When the second transition state in the aqueous cleavage of the Si-B bond of SiF3-BH3⁻ (a cluster model of boron-doped silicon) by F⁻ (3 further explicit waters, etchant at 1 mol/L, associative path; at this point: H transfer) is calculated with B3LYP-D4/C-PCM (remark: continuum solvation is poor at so high a charge), the Si–B_LG distance (LG: leaving group) is 2.050 Å and the imaginary frequency (absolute value) is 1098 cm⁻¹. When the third intermediate in the aqueous oxidation of the Si-B bond of SiH2(OH)-BH3⁻ (a cluster model of boron-doped silicon) by H2SO5 (3 further explicit waters, etchant at 1 mol/L, its parts already together, multistep oxidation; at this point: adduct) is calculated with B3LYP-D4/C-PCM, the Si–B_LG distance (LG: leaving group) is 2.202 Å.